With DFT (r2SCAN), we obtain for CdNi6Sb (P4/mmm) (remark: the magnetic order is undecided) a magnetic moment of 0.00 μB per atom.

With r2SCAN, we obtain for Mg-doped (10^20.5 cm⁻³) AlSb alloyed with 15% AlAs and grown at 900 °C with an anion share of 0.7 a base-10 logarithm of the hole concentration per cm³ of 20.33, an acceptor level above the valence band maximum of 0.0353 eV and a μ − μ_sat of 0.238 eV.

With DFT (r2SCAN), we obtain for LiNpO4 (Cmmm) an ε∞ (r2SCAN) of 5.73.

With DFT-PBE, we obtain for La3N4Th (P4/mmm) a volume per atom of 18.3 Å^3/atom.

Calculations on the (001) surface of Lu3SbSe6 (Fdd2) with r2SCAN+rVV10 yield a surface formation energy of 0.52 J/m^2.

With hybrid DFT (HSE06), we obtain for AsHgS3Tl (Cmce) a calculated band gap of 2.07 eV.

With PBEsol ΔSCF, we obtain for B2F2H10Sr3 (C2/m) (site: Sr1) a ΔE_Stokes(Ce³⁺) of 0.42 eV.

With DFT (r2SCAN), we obtain for NaSbSr (P4/nmm) a volume per atom of 32.3 Å^3/atom.

Calculations on ScNiRu (Imma) with DFT (r2SCAN) yield a crystal density of 7.66 g/cm^3, a decomposition energy (negative if stable) of 0 meV per atom, a cohesive energy of 5.44 eV per atom and a D(EF) of 0.81 per eV per atom.

Calculations on cesium magnesium iodide (P6_3/mmc) with r2SCAN+rVV10 yield an E_f of -1.48 eV per atom.

Calculations on CaPd5 (Cmmm) with DFT (r2SCAN) yield a crystal density of 9.71 g/cm^3, a decomposition energy (negative if stable) of 47 meV per atom, a cohesive energy of 4.10 eV per atom and a D(EF) of 0.94 per eV per atom.

Calculations on cobalt dioxide (I4/m) (non-spin-polarized) with DFT-PBE yield an E_f of -0.91 eV per atom.